Computed values

With ωB97M-V//ωB97X-D3(BJ), we obtain for gaseous BeI2 (name: beryllium diiodide) an I 5p character of the vertically ionized orbital of 100 % and an RMS radius of the orbital vacated by vertical ionization of 2.5 Å.
Calculations on gaseous AuI (name: gold monoiodide) with ωB97M-V//ωB97X-D3(BJ) yield an I 5p character of the vertically ionized orbital of 92 %, an Au 5d character of the vertically ionized orbital of 7 % and an RMS radius of the orbital vacated by vertical ionization of 1.6 Å.
Calculations on gaseous GaHI2 (name: hydridodiiodogallium) with ωB97M-V//ωB97X-D3(BJ) yield an I 5p character of the vertically ionized orbital of 98 % and an RMS radius of the orbital vacated by vertical ionization of 2.2 Å.
Calculations on gaseous n-C3F7I (name: heptafluoro-1-iodopropane) with ωB97M-V//ωB97X-D3(BJ) yield an I 5p character of the vertically ionized orbital of 96 % and an RMS radius of the orbital vacated by vertical ionization of 1.5 Å.